Simulation summary

compound; space group; theory; remark; net moment [μB per atom]
MnGa4; Im-3m; PBE; -; 0.00
rhombohedral La₃Mn₂Sb₃O₁₄; R3̄m; r2SCAN+U; -; 0.00
tetragonal ordered BaZr₀.₅Ti₀.₅O₃; P4mm; HSE06; -; 0.00
tetragonal TlSnSbO₆; P4₂nm; r2SCAN+rVV10; -; 0.00
tetragonal Li₄AgI₅; I4̄; HSEsol; -; 0.00
monoclinic La₂MnGaO₆; P2₁/c; r2SCAN+U; the magnetic order is undecided; 0.00
rhombohedral Ba₂NI; R3̄m; PBE; -; 0.00
Ba2SnCl6; P31m; r2SCAN+rVV10; -; 0.00
Lu2BeO4; P21; r²SCAN; -; 0.00
(PH3)(HF)2; P1; r2SCAN+D4; -; 0.00
Sr3Mn2Ni4P6; I4/mmm; r²SCAN; -; 0.00
triclinic Rb₄Cr₃Cl₁₀; P1̄; r2SCAN+U+rVV10; -; 0.00
triclinic Ca₂Zr₅O₁₂; P1̄; PBE; -; 0.00
Tl4YAgTe4; P21/m; r2SCAN+rVV10; -; 0.00
trigonal Ca₄La₂SiTe₅; P3̄m1; r2SCAN+rVV10; -; 0.00
orthorhombic Rb₂PdO₂; Immm; PBE; -; 0.00
thortveitite-type Mg₂As₂O₇; -; r²SCAN; -; 0.00
hexagonal Y₂Fe₃Co; P6₃/mmc; PBEsol; -; 0.98
tetragonal ThMn₂Fe₂Si₄; P4mm; r²SCAN; -; 0.00
tetragonal NaMn₂Si₂; I4/mmm; r²SCAN; -; 0.00
monoclinic Pb₂O(OH)I; C2/m; r2SCAN+rVV10; -; 0.00
monoclinic Ni₂Fe₃F₁₂; P2; r2SCAN+U; -; 0.59
cubic NiSn₂; Fm3̄m; r²SCAN; -; 0.00
orthorhombic TiW₂SiB₄; Pmmm; PBE; -; 0.00